Calculated properties

MoS2/Al2Se3 heterobilayer with polar α-In2Se3-type Al2Se3, 2×2 on √3×√3 cells, rotated by 30°, the polar layer strained to fit by r2SCAN+rVV10 (remark: not checked against measurements) → biaxial strain of the α-In2Se3-type Al2Se3 layer -2.3 %, magnitude of the electrostatic potential step across a lone α-In2Se3-type Al2Se3 layer on this lattice 2.014 V, biaxial strain ε applied to the MoS2 layer 0.00 %